First-principles data

BEEF-vdW gives the (110) surface of Ta2WMo (P4/mmm) (4.5 Å film) a work function of 4.78 eV.
r²SCAN gives a (001)-oriented BiZr surface (P4/nmm, no. 129) (18.8 Å slab) a work function of 4.43 eV.
LDA predicts that the (110) surface of tetragonal GeP (I4mm) (12.5 Å film) (remark: doubtful) has a work function of 4.69 eV.
HSE gives a (100) film of AlRu4Ti3 (slab thickness ca. 9 Å, Miller indices {110} in the underlying cubic lattice, Ir substitution at the outermost Al positions) (remark: doubtful: this k-mesh is coarse for a metal) a work function of 4.73 eV.
r²SCAN+SOC gives a (100)-oriented Zn8Hf surface (I4/mmm, no. 139) (8.3 Å slab) a work function of 4.35 eV.
mBEEF gives a (100) film of CuPd2Ca2 (thickness: approx. 7 Å, indexing: ordered cell, substitution: Ba for outermost Ca) a work function of 2.53 eV.
HSE predicts that a (110)-oriented Pt2YCa surface (Amm2, no. 38) (10.0 Å slab) has a work function of 3.19 eV.
GGA-PBEsol predicts that a (010)-oriented AlLa2Si surface (Amm2, no. 38) (4.5 Å slab) has a work function of 2.91 eV.